Computed values

When a surface Zr atom (bonded to 6 O, and to N of the adsorbate; 1.0 Å below the adsorbate-free surface's top heavy atom) beside the adsorbed product of the step O-H* + ZrCp(NMe2)3 → O-Zr(C5H5)(NMe2)2* + HNMe2 on surface-hydroxylated m-ZrO₂(001) (7.5 OH_br/nm²) (surface concentration Γ = 0.93 nm⁻²) is calculated with r2SCAN ΔSCF on r2SCAN+rVV10 geometries (remark: its lab check passed, but had no case like this; the product may have lower forms; less sure for a transition metal in a compound), the core-level Zr 3d5/2 binding-energy shift (relative to the substrate's own line) is -0.09 eV, the initial-state part of the Zr 3d5/2 shift (relative to the substrate's own line) is -0.08 eV and the final-state (screening) part of the Zr 3d5/2 shift (relative to the substrate's own line) is -0.01 eV.